Calculations on a Br-for-N substitution in yttrium aluminum nitride YAl3N4 (Cm) (ordered alloy, Wyckoff position 2a, coordinated by 4 Al at an average distance of 2.02 Å) with DFT-r2SCAN (remark: this charge state isn't settled) yield a bromine Bader net charge at a total defect charge of 0 of -0.92 e.